DFT results

CH$_3$CH$_2$OH* dissociation to CH$_2$CH$_2$OH* and H* on the Rh(111) surface at a Cp precoverage of 1.9 nm⁻², surface cell area 1.57 nm² by rev-vdW-DF2 => length of the breaking C-H bond in the transition state 1.49 angstrom, magnitude of the TS imaginary frequency with the slab atoms held fixed 919 cm⁻¹, net Bader charge of the adsorbate at the transition state -0.06 e, ZPE(TS) − ZPE(reactant state) -0.15 eV
the reaction NH2* → NH* + H* on Mo(321) precovered with 14.4 NH per nm², 1.11 nm² cell by RPBE//rev-vdW-DF2 (remark: the barrier may be too high, as the path starts above the reactants' lowest state; the layer rearranges into a higher form than its reference, and a lower one may exist; the search may have missed a lower arrangement of the layer) => activation barrier relative to the adsorbed reactant 1.74 eV, activation energy of the reverse reaction from the separately adsorbed products 1.61 eV, ΔΔE_TS (covered − clean, each vs. gas phase) 1.08 eV
θ-Al$_2$O$_3$ (C2/m), (N$_{O}$–F$_{O}$) defect complex, charge -1, spin 1/2, on the O site with 3 Al at a mean 1.83 Å and the O site with 4 Al at a mean 1.93 Å, about C1 symmetry, nucleus: O with 3 Al at 1.78 to 1.88 Å, 3.4 Å from the atom with the most spin by r²SCAN on HSE06 geometries (remark: this charge is never the stable one) => ¹⁷O nuclear quadrupole coupling e²Qq/h 3.02 MHz, Voronoi spin population of the atom 0.061 electrons
the reaction SiI3OC(CH3)(CHC(CH3)(O))* → acac* + SiI3* on Co/Si-terminated CoSi2(110), acac: acetylacetonate by harmonic transition-state theory on r²SCAN+rVV10//rev-vdW-DF2 (remark: the same calculation in rev-vdW-DF2 missed its lab check on barriers; a lower, chelated state may have been missed; a lower path, on which other bonds change too, may exist) => log10 k$_f$(200 °C) in s⁻¹ 4.6, log10 k$_f$(300 °C) in s⁻¹ 6.1, log10 k$_f$(400 °C) in s⁻¹ 7.2
aqueous-phase reaction InCl$_2$(H$_2$O)-NHIn(OH)$_2$(H$_2$O) + H$_2$O$_2$ breaking the In-N bond but not the O-O bond of H$_2$O$_2$ (cluster model of InN), plus 3 explicit H2O, etchant conc. 1 M, route beginning with attachment of the incoming group to the metal by LC-ωPBE-D3(BJ)/SMD//B3LYP-D4 (remark: this method missed its lab check; the metal has fewer neighbors than in many solids, so may react far more easily than its film; the metal may hold too few waters; ωB97M-V's barriers on metals are below measured ones; forms with a further bridge, which can be much lower, were left out) => activation free energy at 25 °C (largest rise from the reactants or any earlier minimum) 66.0 kJ/mol, log10 of the per-bond transition state theory rate in s⁻¹ at 25 °C in 1 M etchant 1.2
(0001)-oriented β-Si$_3$N$_4$ with 6.0 NH$_2$ and 6.0 NH surface species per nm², band of the symmetric N-H stretch of weakly hydrogen-bonded NH2 bonded to Hf and Si (2 modes per cell) at the reacting site after the step N-HfCl3* + N2H4 → N-HfCl2(NHNH2)* + HCl (earlier: HfCl4 binds at N-H and loses Cl as HCl), cell area 1.5 nm² by r²SCAN+rVV10 (remark: such values missed their lab check in r2SCAN+rVV10; the product may have lower forms) => harmonic freq. (intensity-weighted avg.) 3442 cm⁻¹, harmonic wavenumber after deuteration (H → D) 2492 cm⁻¹
rock-salt MgO, point defect Pb$_{Mg}$, M$_{tot}$ = 0 μ_B at q = +2, M$_{tot}$ = 1 μ_B at q = +1 by DD-r²SCAN (remark: such barriers missed their lab check, and real ones can be far lower) => nonradiative electron capture barrier in the Marcus approximation, charge state +2 before capture 1.35 eV, classical activation energy for hole capture at charge +1, from the CC diagram 1.35 eV, Marcus-theory energy barrier to hole capture, initial charge +1 1.01 eV
protolytic elimination of HF from In(OH)$_2$F + H$_2$O to form In(OH)$_3$ in the gas phase by collision-limit rate theory on ωB97M-V//ωB97X-D3(BJ) (remark: this method missed its lab check on rates; no saddle was found, and the real rate may be far lower) => upper bound on log10(reaction probability per collision) at 100 °C (high-pressure limit) -4.9, upper bound on log10(reaction probability per collision) at 200 °C (high-pressure limit) -4.0, upper bound on log10(reaction probability per collision) at 300 °C (high-pressure limit) -3.4, upper bound on log10(reaction probability per collision) at 400 °C (high-pressure limit) -2.9